formula; symmetry; system; theory; remark; result
CoIn intermetallic; P6/mmm; (10-11) face, film thickness 10.4 Å; DFT-r2SCAN; -; surface energy 1.33 J/m2
Al2TeSe4; I4/m; -; DFT-PBEsol; -; "hole mass (harmonic mean over directions) 0.869 m_e; shear modulus (Hill average) 22.01 GPa; Young's modulus (Hill average) 50.57 GPa; elastic constant C11 51.57 GPa; elastic constant C12 -4.36 GPa"
Ca₃Ni₇SiGe; R3m; -; optB86b-vdW; doubtful: it includes the strain energy of another functional's geometry; energy of mixing from Ca3Ni7Si2 and Ca3Ni7Ge2 in the R-3m structure 3.755 meV/atom
stannite Cu2CdSnSe4; I-42m; C substituting for Se, 1 in 16; DFT (LDA); doubtful: it includes the strain energy of another functional's geometry; substitution energy 4.21 eV
σ-Ni2P2O7; P21/c; -; sX-LDA; not the ground state; "theoretical widest gap near the Fermi level 6.664 eV; theoretical gap between filled and empty levels 6.664 eV; largest spin moment on one atom 1.842 μB"
Si₈C₇Ge; Amm2; neutral Ge-on-Si antisite (site 1 of 4), 32-atom cell, chemical potentials of the pure elements; PET-OMat-S (machine-learned potential); -; defect formation energy 0.93 eV
indium telluride In₃Te₄; R-3m; substitutional Sc impurity at the In site (site 1 of 2), Sc doping level: 8.33%; DFT-r2SCAN; -; density of states within about 0.4 eV of the Fermi level 0.278 states/eV per atom
Rb₄Al₂InGa₃ intermetallic; Cm; -; PET-OMat-S (machine-learned potential); -; "shear modulus (Hill average) 12.28 GPa; Young's modulus (Hill average) 29.86 GPa; highest zone-centre vibration of the computed cell 342.1 cm⁻¹; energy of mixing from Rb4Al5In and Rb4InGa5 in the Imm2 structure -10.45 meV/atom; Poisson's ratio (Hill average) 0.215; longitudinal speed of sound in a polycrystal 3.048 km/s"
Mg₂BrI₃; Pm; free-standing 2D crystal, 3-layer stack; DFT (LDA); -; cleavage energy 0.17 J/m2
cubic perovskite BaFeO₃; -; substitutional Ga impurity at the Fe site, 1-in-7 replacement; DFT-HSE06; doubtful: it includes the strain energy of another functional's geometry; substitution energy -0.33 eV
SrZn₃Ga intermetallic; I4mm; neutral Zn vacancy (5-fold site), 25-atom host supercell; DFT-PBEsol; -; density of states within about 0.4 eV of the Fermi level 0.459 states/eV per atom
UO₂F₂; R-3m; substitutional S impurity at the O site, 1-in-14 replacement; r2SCAN0; -; "theoretical widest gap near the Fermi level 4.118 eV; theoretical gap between filled and empty levels 4.118 eV"
tantalum nickel arsenide TaNi₇As₂; I4/mmm; (100) face, film thickness 7.3 Å; DFT-PBEsol; -; work function 4.65 eV
In₃P₂As(100); Pmn2₁; film thickness 8.4 Å; DFT-PBEsol; -; ionization energy 5.14 eV
yttrium cobalt aluminum sulfide Y₃CoAlS₇; P6₃; -; DFT-PBEsol; -; largest spin moment on one atom 0.772 μB
oxide argyrodite Li₆PO₅Br; -; neutral O vacancy (4-fold site), 52-atom host supercell; TASK; -; "theoretical widest gap near the Fermi level 6.514 eV; theoretical gap between filled and empty levels 6.514 eV"
ScCuSnSe2Te; Cmcm; -; DFT-r2SCAN; -; "lattice constant a 3.976 Å; lattice constant b 13.57 Å; lattice constant c 10.70 Å; density 5.899 g/cm³; mean distance to the nearest neighbour 2.614 Å; shortest distance between two atoms 2.425 Å"
TiCoNi₂Al₂ intermetallic; Cmmm; -; optPBE-vdW; -; density of states within about 0.2 eV of the Fermi level 0.548 states/eV per atom
palladium platinum germanide Pd₃PtGe₂; C2/c; (001) face, film thickness 7.6 Å; mBEEF; -; density of states within about 0.2 eV of the Fermi level 0.367 states/eV per atom
TaW intermetallic; P-1; -; EAM (force field); -; volume 16.8 Å³/atom
LaNiSiN; P4/nmm; -; vdW-DF2; -; density of states within about 0.4 eV of the Fermi level 0.458 states/eV per atom
silver zinc zirconium selenide Ag₂ZnZrSe₄; Fmm2; -; MN15; -; median energy of the optical transitions 6.649 eV
Rh₂Al₅ intermetallic; P6₃/mmc; substitutional Si impurity at the Al site (next to 8 Al and 4 Rh), 1-in-20 replacement; HSE12s; -; density of states within about 0.4 eV of the Fermi level 0.187 states/eV per atom
GeBiTe₃; P-1; neutral Te vacancy (3-fold site), 30-atom cell, chemical potentials of the pure elements; DFT (LDA); doubtful: it includes the strain energy of another functional's geometry; defect formation energy 0.73 eV
4H-Ag; P63/mmc; Nb substituting for Ag (site 1 of 2), 1 in 36; BEEF-vdW; -; density of states within about 0.4 eV of the Fermi level 0.374 states/eV per atom
Ti₈Ta₆Al intermetallic; R-3; -; DFT-r2SCAN; -; theoretical band gap 0.00 eV
La₄YCu₅ intermetallic; P4/mmm; (110) face, film thickness 5.0 Å; r2SCAN+SOC; doubtful: it includes the strain energy of another functional's geometry; surface energy 0.85 J/m2
Y₈BiTe₄Se₃; R-3m; substitutional S impurity at the Se site, 1-in-6 replacement; DFT-r2SCAN; -; "lattice constant a 8.497 Å; lattice constant c 21.12 Å; mean distance from the doped site to its 6 nearest neighbours 2.705 Å; change in volume per atom -0.526 %"
Co₃Ni₄Cu intermetallic; P4mm; substitutional Rh impurity at the Co site (next to 8 Co and 4 Cu), Rh doping level: 16.7%; DFT-r2SCAN; -; "density of states within about 0.4 eV of the Fermi level 0.933 states/eV per atom; spin polarisation near the Fermi level -69.40 %; net spin moment of the cell 16.23 μB; largest spin moment on one atom 2.090 μB"
La2Ni2Ga; C2/c; -; HISS; -; density of states within about 0.4 eV of the Fermi level 0.495 states/eV per atom
calcium titanium fluoride CaTiF₆; -; thin film exposing the (001) face, thickness ≈ 8 Å; DFT-HSE06; -; ionization energy 11.23 eV
barium chromium sulfide Ba₃Cr₂S₆; R-3c; substitutional N impurity at the S site, 1-in-24 replacement; MACE-MPA-0 (machine-learned potential); not the ground state; substitution energy 2.10 eV